We ran HSE06 on Ti3Nb3Ge2Si (10-10) (space group #189) (d_slab = 5.9 Å) and found that its work function is 3.93 eV.
When the (100) surface of Zr3As2 (space group Pnma) (10.5 Å film) is calculated with TASK, the work function is 3.34 eV.
When MgSc3Ru2 (110) (space group #123) (d_slab = 9.1 Å) is calculated with LDA, the work function is 4.07 eV.
When the (010) surface of La3PtCu (space group C2/m) (8.1 Å film) is calculated with r2SCAN+D3(BJ)-ATM, the work function is 2.89 eV.
When P incorporated on the Se sublattice (3-fold site) in a sheet of PtTa2S2Se4 (12.5% P substitution) is calculated with r2SCAN (remark: doubtful), the work function is 5.59 eV.
We ran r2SCAN+SOC on the (110) surface of Sc4TiIr5 (space group P4/mmm) (4.4 Å film) and found that its work function is 4.01 eV.
When the (100) surface of MgMnCu2S4 (space group I-42m) (10.6 Å film) is calculated with LDA, the work function is 5.30 eV.
We ran rMS-RPBEl on PtNi4 (110) (space group #87) (d_slab = 4.0 Å) and found that its work function is 4.08 eV.
When a two-dimensional crystal of Hf2VS3Se3 (space group #8) (number of layers: 2) is calculated with r2SCAN+D3(BJ), the work function is 6.03 eV.
We ran GAM on the (100) surface of InAlAsSb (space group Pmmn) (7.5 Å film) and found that its work function is 4.02 eV.
When a film with its surfaces parallel to the (100) planes of CaCuAl (roughly 14 angstroms thick, using the ordered phase's crystallographic axes, outermost copper atoms replaced by platinum) is calculated with r2SCAN, the work function is 4.06 eV.
When a film with its surfaces parallel to the (010) planes of SrAu2AgGe (~9 Å thick ({100} of the parent tetragonal lattice)) is calculated with SOGGA, the work function is 3.61 eV.
We ran r2SCAN on V3Co7 (100) (space group #12) (d_slab = 6.2 Å) (remark: doubtful) and found that its work function is 4.07 eV.
We ran r2SCAN+SOC on the (100) surface of MoGeSi (space group P4/nmm) (5.1 Å film) and found that its work function is 4.53 eV.
When Ti3Ir2Pd (110) (space group #123) (d_slab = 8.1 Å) is calculated with r2SCAN+SOC, the work function is 4.05 eV.
We ran PBEsol on Sc3TiIr4 (110) (space group #123) (d_slab = 8.7 Å) and found that its work function is 4.28 eV.
We ran LDA on SrIr2In2 (100) (space group #139) (d_slab = 4.5 Å) and found that its work function is 3.70 eV.
When the (100) surface of NbPd (space group C2/m) (9.1 Å film) is calculated with r2SCAN+SOC, the work function is 4.36 eV.
When PtAgCu2 (11-20) (space group #166) (d_slab = 4.1 Å) is calculated with BEEF-vdW, the work function is 4.82 eV.
When Mg4NiCu (101) (space group #124) (d_slab = 4.0 Å) is calculated with HSE06, the work function is 3.44 eV.
We ran r2SCAN+D3(BJ)+SOC on Ba2AuSe (100) (space group #63) (d_slab = 11.3 Å) and found that its work function is 2.39 eV.
We ran vdW-DF-C09 on LuB2C (100) (space group #55) (d_slab = 13.3 Å) and found that its work function is 3.16 eV.
We ran r2SCAN+rVV10 on the (100) face of nickel disulphide (NiS2) (space group #58) (d_slab = 9.0 Å) and found that its work function is 5.24 eV.
When the (101) face of cobalt digermanide (CoGe2) (space group #140) (d_slab = 9.4 Å) is calculated with PBEsol, the work function is 4.66 eV.